[RPBE] hexagonal LaCu2 [P6/mmm] (remark: not checked against measurements): product of bulk resistivity and electron mean free path for current along a, with constant mean free path = 10.3 ×10⁻¹⁶ Ω m², ρ₀λ product along c (constant mean free path approximation) = 16.7 ×10⁻¹⁶ Ω m², directionally averaged resistivity–mean free path product, constant-λ approximation = 11.8 ×10⁻¹⁶ Ω m²